DFT results

a-SiO₂ with F at an areal density of 4.1 × 10¹⁴ cm⁻², etch step (*O)2SiF2 + H(g) → (*O)SiF2• + *OH (H• breaking the Si-O back bond, from the O side), at a site with one Si that starts bonded to F at 1.56, F at 1.58, O at 1.60 and O at 1.61 Å, whose 1.61 Å bond breaks, 1.45 nm² cell
functional: RPBE//r2SCAN+rVV10
remark: not checked against measurements; one patch of a glass that a learned potential made; one site of one small amorphous model; the surface is metastable, as it has a lower form
adsorption energy before reaction (negative if bound): 0.03 eV